Formula	Symmetry	Theory	Remark	Energy of mixing from AlB2As3 and AlB2P3 in the P3m1 structure [meV/atom]
monoclinic Al2B4AsP5	Cm	MS-PBEl	doubtful: it includes the strain energy of another functional's geometry	-1.253